DFT results

Within DFT-LDA, In2AlGaS6 in R3 is found to have a volume per atom of 19 Å3/atom. TiIrSi2 in P21/m was studied in DFT (r2SCAN), where its volume per atom equals 14 Å3/atom.